DFT-PBEsol gives a neutral Ta monovacancy (V$_{\mathrm{Ta}}$) in potassium tantalate [Pm$\bar{3}$m, No. 221] (35-atom cell, from the pure elements) an E$_{f}$ of 18.71 eV.
DFT-PBEsol predicts that a neutral Au monovacancy (V$_{\mathrm{Au}}$) in Mn-Fe-Au-Al compound MnFeAuAl [F$\bar{4}$3m, No. 216] (32-atom cell, from the pure elements) has an E$_{f}$ of 1.32 eV.